Calculated properties

- tetragonal AuGaSe2 (space group I-42m): DFT-r2SCAN formation energy per atom -0.42 eV/atom
- Ca2MgN6C6O6 (space group R-3): MACE-MPA-0 (machine-learned potential) formation energy per atom -1.30 eV/atom
- hexagonal LaAuPb (space group P63mc): optPBE-vdW formation energy per atom -0.73 eV/atom
- orthorhombic ordered GaAs0.25Sb0.75 (space group Pmm2): optB88-vdW formation energy per atom -0.18 eV/atom
- orthorhombic W3Ge4Si2 (space group C222): DFT-HSE06 (remark: doubtful: it includes the strain energy of another functional's geometry) formation energy per atom 0.02 eV/atom
- monoclinic ordered La2Pt2Mg0.5Cd0.5 (space group C2/m): DFT-PBEsol formation energy per atom -0.89 eV/atom
- triclinic GaAl4P4N (space group P1): DFT-r2SCAN formation energy per atom -0.75 eV/atom
- tetragonal SrZn2CdGa (space group I4mm): r²SCAN+SOC (remark: doubtful: it includes the strain energy of another functional's geometry) formation energy per atom -0.31 eV/atom
- orthorhombic ordered Cd0.5Zn0.5S0.5Se0.5 (space group Pmn21): DFT (LDA) (remark: doubtful: it includes the strain energy of another functional's geometry) formation energy per atom -0.67 eV/atom
- hexagonal PbZnSSe (space group P63mc): DFT (LDA) formation energy per atom -0.48 eV/atom
- monoclinic Gd6As2PSb3 (space group C2/m): MACE-MPA-0 (machine-learned potential) formation energy per atom -1.34 eV/atom
- rhombohedral ordered Sc0.4In0.4Al0.2N (space group R3m): DFT-PBEsol formation energy per atom -0.94 eV/atom
- monoclinic CrAsS4 (space group C2/m): DFT-r2SCAN (remark: doubtful: it includes the strain energy of another functional's geometry) formation energy per atom -0.45 eV/atom
- tetragonal Pt4GaSi (space group P4/mmm): DFT-PBEsol formation energy per atom -0.65 eV/atom
- tetragonal MgAu2SiSe4 (space group I-42m): DFT-r2SCAN formation energy per atom -0.44 eV/atom
- hexagonal MgAlB4 (space group P6/mmm): TM formation energy per atom -0.18 eV/atom
- rhombohedral ordered Sr0.5Ca1.5Ag3In (space group R3m): N12 formation energy per atom -0.24 eV/atom
- Fe2InB2 (space group Cmmm): rVV10 (remark: doubtful: it includes the strain energy of another functional's geometry) formation energy per atom -0.05 eV/atom
- tetragonal RuIrGeSi (space group P4mm): vdW-DF2 (remark: doubtful: it includes the strain energy of another functional's geometry) formation energy per atom 0.14 eV/atom
- monoclinic KAgZn3S4 (space group Cm): r²SCAN+rVV10 formation energy per atom -0.90 eV/atom
- orthorhombic TaZrMo2P4 (space group Amm2): r²SCAN+SOC formation energy per atom -0.91 eV/atom
- tetragonal Ru2Ni4AlGe5 (space group I4/mmm): PET-OMat-S (machine-learned potential) formation energy per atom -0.19 eV/atom
- trigonal Ba2Ni3 (space group P-3m1): DFT-r2SCAN formation energy per atom -0.02 eV/atom
- Ti2ZrNi4Sb4 (space group I-42m): DFT-HSE06 formation energy per atom -0.71 eV/atom